Simulation summary

With HISS, we obtain for H_i near the Al2O3/4H-SiC(0001) interface (1.2 Å into the amorphous Al2O3 from interface 1, the Si face, (0001), of 4H-SiC against Al2O3, bonded to 1 O at charge +1, bonded to 2 Al at charge -1) (remark: one site in one model; shallow levels aren't counted; includes a wider rearrangement of the stack; its depth differs with its charge) a lowest-formation-energy charge state with the Fermi level at the valence band edge of 4H-SiC of 1 e and a stable charge state at the CBM of 4H-SiC of -1 e.
With HISS, we obtain for a silicon dangling bond with three carbon back bonds near the interface between SiO2 and the polar surfaces of 4H-SiC (distance from interface 1 0.8 Å, within 4H-SiC, (0001) Si-face in contact with SiO2) (remark: one site in one model; shallow levels aren't counted) a lowest-formation-energy charge state with the Fermi level at the valence band edge of 4H-SiC of 1 e and a stable charge state at the CBM of 4H-SiC of -1 e.